Q: What does r²SCAN give for Ca2Rh4InGa3 in P-4m2?
A: The bulk modulus B is 109 GPa.

Task: estimate the r²SCAN result for CaPb in P4/mmm.
Answer: bulk modulus B 39 GPa

Task: estimate the r²SCAN result for Sr2IrGa3 in P6_3/mmc, no. 194.
Answer: bulk modulus B 64 GPa

Q: What does r²SCAN give for TaW in P4/nmm, no. 129?
A: The bulk modulus B is 255 GPa.

Task: estimate the r²SCAN result for Y4AsS3 in I4/mmm.
Answer: bulk modulus B 94 GPa

Task: estimate the r²SCAN result for Sc2RhIn8 in P4/mmm, no. 123.
Answer: bulk modulus B 75 GPa

Task: estimate the r²SCAN result for ZrO2 in Pnma.
Answer: bulk modulus B 159 GPa
In experiments on it, the bulk modulus is 332 GPa (cotunnite, high-pressure phase).

Q: What does r²SCAN give for Na2CuV2O4F6·2H2O in P2_1/c, no. 14?
A: The bulk modulus B is 49 GPa.